DFT results

formula	symmetry	system	method	result
InAlO₃	P6₃/mmc	-1% (10-10) biaxial strain	LDA	average electron effective mass 0.28 m_e
Ti₃Co₂Ni₂Si₅	Pmm2	+2% (001) biaxial strain	MACE-MPA-0 (machine-learned potential)	energy difference ΔE with respect to the unstrained lattice 6.315 meV/atom; mean in-plane normal stress in the tension-positive convention 3.650 GPa
Ti₂CoCu	P4/mmm	+2% (100) biaxial strain	PBE	DOS within ~0.2 eV of E_F 1.235 states/eV per atom; electron spin polarization in an energy window around E_F 9.11 %; highest spin magnetic moment among all atomic sites 0.696 Bohr magnetons; energy difference ΔE with respect to the unstrained lattice 4.539 meV/atom; mean in-plane normal stress in the tension-positive convention 2.546 GPa
TiO₂	P3₂21	-1.6% (0001) biaxial strain	PBE	strain along the (0001) plane normal 2.077 %
RuNiPd	Fmm2	-	AM05	total magnetic moment per atom 0.00 μB per atom
NaBi	P4/mmm	pressurized to 1 GPa	r²SCAN	wavenumber of the lowest-lying optical phonon at the Brillouin zone centre (negative if imaginary) 113.7 1/cm
ordered Ga₀.₅Al₀.₅Bi	Pmc2₁	-	AM05	computed E_g 0.00 eV
GdAg₆In₆	C2/m	-	PBE+U	formation energy -0.17 eV/atom